1. Ba3LaMn2O8 [Amm2]: r²SCAN calculated density 6.46 g/cm^3, energy relative to competing phases 14 meV/atom, cohesive energy of the solid 5.63 eV/atom, electronic DOS g(E_F) 0.04 per eV per atom
2. In3VO6 [R-3]: HSE maximum local magnetic moment 1.57 μ_B, volume magnetization μ_0M 0.00 T, min(E_non-FM) − E_FM -1 meV per magnetic atom
3. GaAl₂N₃ [Cm]: r2SCAN+rVV10 E_form -1.35 eV/atom
4. YTe₂ [P4/nmm]: r2SCAN+rVV10 incompressibility 65 GPa
5. B11 TiAu [P4/nmm], (001) surface: r²SCAN surface formation energy 1.58 J/m²
6. Ba₃HfTa₄O₁₅ [Pc]: r²SCAN rigidity modulus 86 GPa, Young's modulus (Y) 219 GPa
7. RbSnTe₃ [P1̄]: r2SCAN+rVV10 rigidity modulus 6 GPa, Young's modulus (Y) 16 GPa
8. SrP3 [C2/m]: r2SCAN+rVV10 rigidity modulus 32 GPa, Young's modulus (Y) 80 GPa
9. Zn₂P₂S₆ [C2/m]: r2SCAN+rVV10 (remark: no self-trapped carrier was found) E_ST (hole) 0.00 eV
10. ordered Mg₂Zr₀.₁₂₅Ti₀.₈₇₅O₄ [C2]: r2SCANh magnetization M 0.00 μB/atom
11. Zr3Zn [I4/mmm]: RPA on RPBE's orbitals, for r2SCAN's lowest face RPA surface energy 1.81 J/m²
12. TiTaRu₂ [Fm3̄m], (110) facet: r²SCAN non-dissociative H₂O adsorption energy with the r2SCAN functional -0.99 eV
13. Ca₂Pt₄Al₃ [Cmce], (010) facet: r²SCAN r²SCAN adsorption energy of F -2.097 eV
14. Ti₂ZnN [Cmcm], neutral Zn vacancy: r²SCAN vacancy-induced change in total magnetic moment 0.00 μ_B
15. K2Na2NbW3O12 [Pmm2], neutral O vacancy, O-rich: r²SCAN formation energy E_f 5.97 eV
16. Sc7Rh2Te2 [Imm2]: r²SCAN magnetization M 0.00 μB/atom